Simulation summary

With HSE06, we obtain for AgCuHgSiS4 (space group I-4) a CBM effective mass of 0.21 m₀.
Calculations on In2Pd (space group Fm-3m, #225) with PBEsol yield a K_0 of 91 GPa.
Calculations on SrCaNCl (space group R-3m) with LDA (remark: doubtful: it includes the strain energy of another functional's geometry) yield a formation energy per atom of -1.78 eV/atom.
With PBEsol+SOC, we obtain for NbRhNi4 (space group F-43m) a DOS near E_F (about ±0.4 eV) of 1.210 states/eV per atom.
With r²SCAN, we obtain for InGa2N2As (space group Cm) a calculated bandgap of 0.00 eV.
With r²SCAN, we obtain for MgBa3O4 (space group P6_3/mmc, #194) (remark: doubtful: two programs disagree under PBEsol) a m_h* (harmonic average over directions) of 0.884 m₀.
Calculations on Ca3BAsO3 (space group P6_3/mmc, #194) with PET-OMAD-S+D3(BJ) (machine-learned potential) (remark: without LO-TO splitting) yield a top zone-centre optical mode of 1301 cm⁻¹.
With HISS, we obtain for CsNaPdO2 (space group C2/m) (remark: doubtful) a m_h* (harmonic average over directions) of 2.612 m₀.